Calculated properties

Q: What does DFT (r2SCAN) give for Y<sub>2</sub>Pt<sub>3</sub>Al<sub>5</sub> in Cmc2<sub>1</sub> (remark: metallic, and in good metals electrons carry most of the heat)?
A: The B/G ratio is 2.45, the longitudinal acoustic velocity is 4.79 km/s, the transverse speed of sound is 2.46 km/s, the mean sound speed is 2.76 km/s, the Debye temperature is 313 K and the glass limit of κ<sub>lat</sub> is 0.79 W/(m K).

Q: What does r2SCAN+U give for Mn<sub>3</sub>Cr<sub>3</sub>O<sub>8</sub> in C2/m?
A: The B/G ratio is 3.01, the longitudinal acoustic velocity is 7.29 km/s, the transverse speed of sound is 3.50 km/s, the mean sound speed is 3.93 km/s, the Debye temperature is 529 K and the glass limit of κ<sub>lat</sub> is 1.6 W/(m K).